PBE0-D3(BJ) run on gas-phase reaction ZrF2Cl2 → ZrFCl2 + F finished: r(Zr-F), leaving ligand, reactant geometry = 1.878 Å, total Mayer-Wiberg bond order to the leaving ligand = 0.88, relaxed force constant of the bond that breaks = 421 N/m, QTAIM charge of the leaving ligand in the reactant = -0.68 e, ΔE_elec for dissociation into unrelaxed fragments = 651 kJ/mol